First-principles data

Task: estimate the r2SCAN+rVV10 result for Sn3S4 (P21).
Answer: density 4.14 g/cm³, energy above competing phases 102 meV/atom and cohesive energy 3.66 eV/atom

Task: estimate the r²SCAN result for rhombohedral Cd2Sr3P2Se2 (R-3m, No. 166).
Answer: density 4.84 g/cm³, energy above competing phases 2 meV/atom and cohesive energy 3.62 eV/atom

Task: estimate the r2SCAN+rVV10 result for MnTaN2 (Cmcm).
Answer: density 10.67 g/cm³, energy above competing phases 80 meV/atom, cohesive energy 6.33 eV/atom and states at Fermi level 0.13 per eV per atom

Task: estimate the r²SCAN result for n = 2 Ruddlesden–Popper Ti2Sr3O7.
Answer: density 5.05 g/cm³, energy above competing phases -2 meV/atom and cohesive energy 6.28 eV/atom

Q: What does r2SCAN+rVV10 give for STAS (TaAl3Sr3Si2O14)?
A: The density is 4.60 g/cm³, the energy above competing phases is -5 meV/atom and the cohesive energy is 6.61 eV/atom.

Task: estimate the r²SCAN result for trigonal Al4Zr16C13S7 (P3m1, No. 156).
Answer: density 5.51 g/cm³, energy above competing phases 57 meV/atom, cohesive energy 6.80 eV/atom and states at Fermi level 0.24 per eV per atom

Task: estimate the r²SCAN result for tetragonal CoMn (P4/mmm, No. 123).
Answer: density 7.73 g/cm³, energy above competing phases 56 meV/atom, cohesive energy 4.11 eV/atom and states at Fermi level 0.51 per eV per atom

Task: estimate the r²SCAN result for tetragonal Re2TiSi2 (I4/mmm, No. 139).
Answer: density 11.51 g/cm³ and cohesive energy 6.47 eV/atom

Task: estimate the r²SCAN result for monoclinic V12Ag11O36 (C2, No. 5).
Answer: density 4.59 g/cm³ and states at Fermi level 0.25 per eV per atom

Q: What does r2SCAN+rVV10 give for CsAlTe2 (C2/c)?
A: The density is 4.29 g/cm³, the energy above competing phases is -94 meV/atom and the cohesive energy is 3.37 eV/atom.

Task: estimate the r²SCAN result for orthorhombic Pd3Co2Fe (Cmmm, No. 65).
Answer: density 10.20 g/cm³, energy above competing phases 81 meV/atom, cohesive energy 4.43 eV/atom and states at Fermi level 0.62 per eV per atom

Q: What does r2SCAN+rVV10 give for orthorhombic Os2La5Si2Sb2O3Br (Amm2, No. 38)?
A: The density is 7.55 g/cm³, the energy above competing phases is 30 meV/atom, the cohesive energy is 6.33 eV/atom and the states at Fermi level is 0.29 per eV per atom.

Task: estimate the r²SCAN result for trigonal Sc6Na2S9 (P-31m, No. 162).
Answer: density 2.89 g/cm³, energy above competing phases 37 meV/atom, cohesive energy 5.20 eV/atom and states at Fermi level 0.29 per eV per atom

Q: What does r²SCAN give for cubic AlPtHo4 (F-43m, No. 216)?
A: The density is 9.63 g/cm³, the energy above competing phases is -12 meV/atom and the states at Fermi level is 0.84 per eV per atom.

Task: estimate the r2SCAN+rVV10 result for tetragonal bismuth oxyselenide (Bi2O2Se) (I4/mmm, No. 139).
Answer: density 9.58 g/cm³, energy above competing phases -70 meV/atom and cohesive energy 3.81 eV/atom

Task: estimate the r²SCAN result for LaErO3 (Pnma).
Answer: density 7.90 g/cm³ and energy above competing phases 3 meV/atom